{"compound": "Ga4SnSb2Te", "space_group": "I-4", "method": "r2SCAN+rVV10", "calculated band gap [eV]": 0.37}
{"compound": "trigonal MgP2Zn2", "space_group": "P-3m1", "method": "an optimally tuned hybrid with spin-orbit coupling", "calculated band gap [eV]": 1.22}
{"compound": "cubic GeSc4Se3", "space_group": "Pm-3m", "method": "r2SCAN meta-GGA", "calculated band gap [eV]": 0.00}
{"compound": "monoclinic Cu3GaNa4O8", "space_group": "C2/m", "method": "r2SCAN+U", "calculated band gap [eV]": 0.98}
{"compound": "tetragonal Ga4Sb2SeSn", "space_group": "I-42m", "method": "HSE06 hybrid DFT", "calculated band gap [eV]": 0.58}
{"compound": "monoclinic zirconium tungstate", "space_group": "C2/c", "method": "HSE06 hybrid DFT", "calculated band gap [eV]": 5.02, "experiment": "ZrW2O8 (P213): band gap 4.0 eV (powder)"}
{"compound": "Na3Ba2Si2", "space_group": "C2/m", "method": "r2SCAN meta-GGA", "calculated band gap [eV]": 0.00}
{"compound": "CsCeSiSe4", "space_group": "P212121", "method": "HSE06 hybrid DFT", "calculated band gap [eV]": 3.14}